Calculated properties

* Al4PbSnO8 [Pm, monoclinic]: r2SCAN energy of mixing ΔE_mix (reference states: PbAl2O4 and SnAl2O4, both in space group Ama2) -2.135 meV atom⁻¹